First-principles data

At the r2SCAN with spin–orbit coupling level, HfKS3 [C2/c, monoclinic] shows a valence spin splitting of 0.00 meV, a valence spin splitting coefficient α of 0.00 eV Å, a conduction spin splitting of 0.00 meV and a conduction spin splitting coefficient α of 0.00 eV Å.